Computed values

Compound  Symmetry  Case  Method  Remark  Result
the aqueous cleavage of the In-O bond of In(OH)2(H2O)-OSi(OH)3 (a cluster model of a silicate of In) by F⁻  -  3 further explicit waters, etchant at 1 mol/L, a path on which the metal first binds the new group  r2SCAN-D4/SMD//B3LYP-D4  this method missed its lab check; the metal has fewer neighbors than in many solids, so may react far more easily than its film; the metal may hold too few waters; ωB97M-V's barriers on metals are below measured ones; forms with a further bridge, which can be much lower, were left out  overall free-energy barrier ΔG‡ (25 °C, largest climb from the reactants or any earlier minimum) 34.8 kJ/mol; log₁₀(k_TST/s⁻¹) per bond (25 °C, [etchant] = 1 M) 6.7
bare TiN(100) surface  -  -  PBEsol ΔSCF on r2SCAN+rVV10 geometries  its lab check passed, but had no case like this  N 1s core-level binding energy of interior atoms in the bulk, relative to EF and calibrated against one experimental line 397.43 eV
atomic H adsorbed on GaN(0001), with H on three in four of the top Ga atoms  -  coverage 0.95 per nm², reacted: H2 (with H from the surface, unbound)  r2SCAN+rVV10  not checked against measurements; the slab has an unscreened polarization field; other products may be lower  reactive adsorption energy relative to the gas-phase molecule (negative = exothermic) -1.34 eV
the first transition state in the aqueous cleavage of the Si-O bond of Si(CH3)3-OSiH3 (a cluster model of a low-k organosilicate) by OH⁻ with N(CH3)4⁺  -  3 further explicit waters, etchant at 1 mol/L, its parts already together, associative path; at this point: Si-O forms  ωB97M-V/SMD//B3LYP-D4  -  Si–O(leaving group) Wiberg bond index 0.57; partial charge on the central Si from IAO population analysis 1.52 e; IAO atomic charge on the departing O atom -1.03 e; Si-O Wiberg bond order (forming bond) 0.20
zirconium-doped tetragonal-phase HfO2 (P42/nmc), doping level 25% of cation sites  -  cell and ions relaxed to zero stress, single Hf24Zr8O64 SQS cell  r2SCAN+rVV10  not checked against measurements  ε∞ (mean) 4.85
SiOH/MoSi2(110) (tetragonal phase, Mo/Si-terminated)  -  -  optB88-vdW//rev-vdW-DF2  the same calculation in rev-vdW-DF2 missed its lab check  ΔEf (vs. H2O(g), SiH4(g), H2(g)) -1.31 eV
a shorted capacitor of wurtzite ZnO (0001) between Pd(111) electrodes  -  8 cation planes thick, fcc Pd strained to fit the film, abrupt single-domain model, planes counted from the interface that the polarization points away from  r2SCAN+rVV10  not checked against measurements  polar cation–anion offset (out of plane, cation plane no. 7) 0.63 Å; polar cation–anion offset (out of plane, cation plane no. 8) 0.69 Å
tungsten silicide WSi2  I4/mmm  C11b-type, stress-relaxed [100] tensile test, constant hydrostatic P = 4 GPa, stress and strain referenced to the unstretched crystal at P  r²SCAN  past the first instability in r2SCAN  lowest phonon frequency at 15% tensile strain (small-supercell wavevectors, translational modes excluded, negative if imaginary) -1.92 THz